Computed values

yttrium-doped ZrO2, antipolar orthorhombic phase (Pbca), 6.25% of cation sites doped, 1.56% of oxygen sites vacant as compensation, stress-free, one quasi-random Zr30Y2O63 cell by LDA (remark: not checked against measurements) => energy relative to the polar Pca21 phase -8.3 meV per formula unit
wurtzite ZnO, arsenic replacing oxygen (AsO), charge -1 by HSE06 => on-site force constant of As (softest direction) 15.4 eV/Å², on-site force constant of As (intermediate direction) 15.6 eV/Å², on-site force constant of As (stiffest direction) 15.6 eV/Å²
gas-phase reaction Hf(CH3)2Cp2 + cyclo[OSiH2OSiH2OSiH2] → Hf(OSiH2OSiH2OSiH2CH3)(CH3)Cp2, second reactant: a molecular model of a siloxane ring of three Si; surface modeled: silica by ωB97X-D3(BJ) => activation entropy at 298 K and 1 bar (from separated reactants, singlet path) -228.4 J/(mol K), zero-point contribution to the activation enthalpy (from separated reactants, singlet path) 16.8 kJ/mol
the reaction MoO2Br2(g) + 2/3 NH3(g) → Mo(s) + 1/3 N2(g) + O2(g) + 2 HBr(g) by r2SCAN+rVV10//rev-vdW-DF2 (remark: this method missed its lab check, putting depositions too far uphill) => electronic reaction energy 6.09 eV, reaction free energy with each gas at 1 bar (200 °C) 4.84 eV, reaction free energy with each gas at 1 bar (300 °C) 4.63 eV, reaction free energy with each gas at 1 bar (400 °C) 4.42 eV
hydroxyl-terminated α-Al2O3(0001) (15.3 μ-OH/nm²), band of the skeletal bend at Mo bonded to five F and O (one mode per cell) at the reacting site before the step O-MoF5* + H2O → O-MoF4(OH)* + HF (earlier: MoF6 binds at O-H and loses F as HF), 1.4 nm² cell by PBEsol (remark: not checked against measurements; less sure, as it couples to atoms that were held; rough, from few k-points) => infrared intensity (per cell, summed over both in-plane directions) 1.9 km/mol
Al5W in P6322, Al vacancy, the 2b Al site by PBEsol + defect scattering theory (remark: not checked against measurements; only the initial slope, as a whole at.% may add far less; may not be converged with the cell's size) => residual resistivity in the dilute limit (averaged over directions) 10.7 μΩ cm per at.%
c-Si, tungsten interstitial (W_i), charge +1, spin 1/2, about C3v symmetry, nucleus: Si with 4 Si at 2.34 to 2.38 Å and 1 W at 2.50 Å, 2.5 Å from the atom with the most spin by HSE06 (remark: sensitive to the k-mesh) => net spin on the atom (in its Voronoi cell) 0.009 electrons, net s spin on the atom (in its PAW sphere) -0.005 electrons, net p spin on the atom (in its PAW sphere) -0.017 electrons, net d spin on the atom (in its PAW sphere) 0.015 electrons
Bi_2 cluster on 1L-WSe2, unreacted with the surface by HSE06+D3(BJ)//r2SCAN+rVV10 (remark: the same calculation in r2SCAN+rVV10 missed its lab check) => energy of the heaped or upright form less the flat-lying form 0.27 eV
amorphous form of InGaZnO4, In atom (bonded to 5 O; 3.69 Å from the defect) at interstitial H (charge -1; as H on metal; nearest metals Ga at 1.6 Å, Zn at 2.0 Å, Ga at 2.8 Å, In at 3.0 Å and Ga at 3.3 Å) by LAK on r2SCAN geometries (remark: such values missed their lab check, which had only other elements; a learned potential made the glass; usually not the lowest form at this charge; includes a lasting rearrangement of the glass) => quadrupole coupling C_Q of ¹¹⁵In -162 MHz
elementary step SiH3OCH(CH2N(CH3)2)(CH3)* → SiH3* + dmap* over Ni(111), dmap: 1-dimethylamino-2-propoxide by rev-vdW-DF2 (remark: not checked against measurements) => reaction energy (each species adsorbed separately) -1.61 eV
clean (0001) facet of Ru, reaction Hf(NMe2)4 → Hf(NMe2)3* + NMe2* (Hf(NMe2)4 = tetrakis(dimethylamido)hafnium) at a full inhibitor layer of benzenethiol (bound by PhSH → C6H5* + S* + ½ H2; 1.9 per nm²), 1.57 nm² cell, gas at 10 Pa by transition-state theory on rev-vdW-DF2//r2SCAN+rVV10 (remark: not checked against measurements; an unconfirmed saddle; the inhibitors move aside, over an unknown barrier; with estimated vibrations) => log10 of the rate constant of the reaction from the adsorbed state in s⁻¹ (250 °C) -13.0
pair of neutral Br and Rb atoms in vacuum, lowest electronic state found, head-on collision, by centre-of-mass energy by scalar-relativistic CCSD(T) (remark: not checked against measurements) => distance of closest approach (at 1000 eV) 0.622 Å
AlCl3 adsorbed on α-cristobalite SiO2(101) with 4.9 Cl per nm², coverage 0.61 per nm², intact by RPA@PBEsol//r2SCAN+rVV10 (remark: not checked against measurements; counts from the monomer, though the vapour can be largely dimers) => adsorption energy (negative if bound) -0.45 eV
gas-phase reaction GeCl3(NCO) → GeCl3 + NCO by ωB97M-V//PBE0-D3(BJ) (remark: not checked against measurements) => bond dissociation enthalpy at 298 K 374.0 kJ/mol, Gibbs energy of reaction at 298 K and 1 bar 326 kJ/mol, Gibbs energy of reaction at 500 K and 1 bar 292 kJ/mol, Gibbs energy of reaction at 700 K and 1 bar 258 kJ/mol
layered hexagonal GaN (layers constrained to be planar) doped with 6.25% Be on the cation sublattice and charge-compensated by 2.08% vacancies on the N sublattice, stress-free, one quasi-random Ga45Be3N47 cell by r2SCAN+rVV10 => volume per cation site 21.84 Å³, c/a ratio 1.421
YAu2 in I4/mmm, r2SCAN structure by PBEsol + Boltzmann transport with a constant mean free path (remark: not checked against measurements) => transverse orbital magnetoresistance Δρ/ρ (averaged over three axes, with field times mean free path at 100 T nm) 0.48 %, transverse orbital magnetoresistance Δρ/ρ (averaged over three axes, with field times mean free path at 1000 T nm) 21 %, longitudinal orbital magnetoresistance Δρ/ρ (averaged over three axes, with field times mean free path at 100 T nm) 0.27 %, longitudinal orbital magnetoresistance Δρ/ρ (averaged over three axes, with field times mean free path at 1000 T nm) 13 %
amorphous In-Ga mixed oxide with a molar In-to-Ga ratio of 3:1, In atom (bonded to 6 O; 3.04 Å from the defect) at interstitial H (charge +1; as a hydroxyl; nearest metals In at 2.5 Å, In at 2.7 Å, In at 2.7 Å, In at 2.9 Å and In at 3.0 Å) by HSE06 on r2SCAN geometries (remark: such values missed their lab check, which had only other elements; a learned potential made the glass; includes a lasting rearrangement of the glass) => quadrupole coupling C_Q of ¹¹⁵In -97 MHz
zinc-blende GaP in F-43m, Zn on Ga's site, charge -1, no free-carrier scattering, 1e20 defects/cm³ by PBEsol (partly with r2SCAN force constants) + T-matrix and Boltzmann transport (remark: the same calculation in r2SCAN missed its lab check on dopants that give free carriers; the defect's scattering is probably a little low) => reduction of the lattice thermal conductivity at 300 K 11 %, added thermal resistivity at 300 K 1.3 m K/kW
elementary step Al(CH3)3F* + RuF4* → Al(CH3)2F* + Ru(CH3)F4* on Al-terminated RuAl(100) by harmonic transition-state theory on rev-vdW-DF2 (remark: this method missed its lab check on barriers; the barrier may be too low, as DFT didn't follow the whole path; only an estimate, as no saddle converged) => log10 of the forward rate constant in s⁻¹ (200 °C, per site at unit coverages) 1.6, log10 of the forward rate constant in s⁻¹ (300 °C, per site at unit coverages) 3.7, log10 of the forward rate constant in s⁻¹ (400 °C, per site at unit coverages) 5.1, log10 of the backward rate constant in s⁻¹ (300 °C, per site at unit coverages) 3.8
amorphous TiO2 surface bearing 4.1 OH groups per nm², reaction O-H* + MoO2Cl2 → O-MoO2Cl* + HCl at a full inhibitor layer of aniline (bound by aniline + OH* → C6H6N* + H2O; 2.7 per nm²), less one molecule per cell,, 1.46 nm² cell, gas at 10 Pa by transition-state theory on HSE06-D3(BJ)//r2SCAN+rVV10 (remark: not checked against measurements; one patch of a glass that a learned potential made; with estimated vibrations) => log10 of the rate constant of the reaction from the adsorbed state in s⁻¹ (400 °C) 6.4
one cobalt atom on an unsupported 1T-TiS2 monolayer with two sulfur vacancies, one on each side, at the closest possible distance by HSE06+rVV10 on r2SCAN+rVV10 geometries (remark: the same calculation in r2SCAN+rVV10 missed its lab check; includes a lasting relaxation of the sheet; the empty opening is metastable) => binding energy (at its deepest site, against the free atom, positive if bound) 3.32 eV, energy relative to the free atom (at the transition state for passing through) -2.46 eV, energy relative to an adatom on the pristine sheet (at its deepest site) -0.11 eV, energy relative to an adatom on the pristine sheet (at the transition state for passing through) 0.76 eV
hole-induced peroxide defect in amorphous In2O3 (self-trapped holes, net charge +2), on atoms within a few Å of an O site at the top of the valence band, originally bonded to In at 2.09 Å, In at 2.15 Å, In at 2.25 Å by r²SCAN (remark: a learned potential made the glass; not checked against measurements, and a related check on crystals missed; one site in one model) => transition level below conduction band (+2/0) 0.86 eV, transition level above valence band (+2/0) 0.32 eV
*AlCl3F → *AlCl3 + *F on Al3Ti(110) (Al-terminated) by rev-vdW-DF2 => Al-F distance in the transition state (breaking bond) 3.16 Å, magnitude of the transition state's imaginary frequency (rigid slab) 78 cm-1, net Bader charge on the adsorbate in the transition state -2.20 e, zero-point correction to the forward barrier -0.01 eV
intermediate in the aqueous cleavage of the Ga-P bond of Ga(OH)2(H2O)-PH2 (a cluster model of GaP) by water, 3 further explicit waters, in pure water, hydrolysis; at this point: with the bond whole and no new group other than water on the metal by ωB97M-V/SMD//B3LYP-D4 => Ga-P Wiberg bond order (bond to the leaving group) 0.37, intrinsic atomic orbital charge on the central Ga 1.23 e, intrinsic atomic orbital charge on the leaving P 0.19 e
a free-standing (001) film of 6 cation layers cut from polar orthorhombic (Pca21) HfO2, polar axis c, with 1 H2O taken up on each face per 26 Å² cell, faces named by its polarization as cut by HSE06 on r2SCAN+rVV10 geometries (remark: not checked against measurements; the film left that phase as it relaxed, and what it became depends on the search; sensitive to the arrangement of H) => vacuum level at the polarization's positive face minus that at its negative face 0.00 eV
polar orthorhombic (Pca21) ZrO2 with In on 6.25% of the cation sites and compensating vacancies on 1.56% of the O sites, stress-free, one quasi-random Zr30In2O63 cell, lowest unconstrained path found for polarization reversal in 32 formula units by r²SCAN (remark: not checked against measurements) => switching barrier 29.3 meV per formula unit
gas-phase dissociative ionization e⁻ + InMe2(OH2) → InMe(OH2)⁺ + CH3 + 2 e⁻ by PBE0-D3(BJ)//ωB97X-D3(BJ) (remark: not checked against measurements) => thermochemical threshold energy at 0 K 7.85 eV
H-covered 4H-SiC(000-1) with bilayer steps, apart from the reacting sites, reaction SiH3* + H* → SiH2* + H2(g) (elimination from an adsorbed fragment; the group's H leaves with the other site's H) at two neighbouring atoms of a step's edge (Si-SiH3 and Si-H), 2.62 nm² cell by r2SCAN+rVV10 (remark: not checked against measurements) => activation barrier 3.23 eV, reverse barrier (from the adsorbed products) 1.78 eV
a single Mo adatom on one layer of pseudomorphic Cu on Rh(111) by PBEsol (remark: the same calculation in r2SCAN+rVV10 missed its lab check on metal adatoms; the added element's arrangement is assumed; one such structure, met by chance) => adsorption energy from the free atom, once it has entered or rearranged the surface -5.800 eV
the reaction CH2CHCH2* → CH2CCH2* + H* on Cu(111) by harmonic transition-state theory on RPBE//rev-vdW-DF2 => log10 of the forward rate constant in s⁻¹ (200 °C) -3.4, log10 of the forward rate constant in s⁻¹ (300 °C) -0.5, log10 of the forward rate constant in s⁻¹ (400 °C) 1.5, log10 of the backward rate constant in s⁻¹ (300 °C, per site at unit coverages) 7.9
AlN in P63mc, N primary knock-on atom (PKA), wurtzite structure, bonded to 4 Al, 192-atom cell at 0 K, kicked about 3° off the line of one of its bonds, away from that neighbour, 68° from pointing at a bonded neighbour, 106° from the c axis, on a line that passes 1.4 Å from the N atom 4.1 Å ahead, one trajectory after a recoil of 22.6 eV by r2SCAN molecular dynamics => kinetic energy of the struck atom (at 2.55 fs) 21.21 eV, kinetic energy of the struck atom (at 3.83 fs) 20.01 eV, kinetic energy of the struck atom (at 5.14 fs) 18.69 eV, kinetic energy of the struck atom (at 7.88 fs) 15.50 eV, kinetic energy of the struck atom (at 11.63 fs) 10.90 eV, kinetic energy of the struck atom (at 17.96 fs) 8.29 eV
gas-phase reaction Al(OtBu)3 → Al(OH)(OtBu)2 + Me2C=CH2 by r2SCAN-D4//PBE0-D3(BJ) (remark: not checked against measurements) => activation enthalpy at 298 K (one step) 226.4 kJ/mol